DFT results

Within r2SCAN-L, orthorhombic Pt2CoFeO6 [Cmmm, No. 65] (remark: doubtful: it includes the strain energy of another functional's geometry) is found to have an energy of mixing from CoPtO3 and FePtO3 in the Cmmm structure of -13.17 meV/atom.